First-principles data

titanium disilicide (TiSi2) in Fddd, vacancy-assisted Be migration, on Si's site, paired with a vacancy of Si, axes a < b < c by optB86b-vdW on r2SCAN geometries (remark: not checked against measurements; activation energies built on it missed their lab check) → Em (3D) 0.66 eV, highest saddle-point energy for solute jumps, relative to the most stable solute–vacancy pair 0.66 eV